Calculated properties

Si(OH)F3 (P-1) by r²SCAN+rVV10 -> formation energy -2.76 eV/atom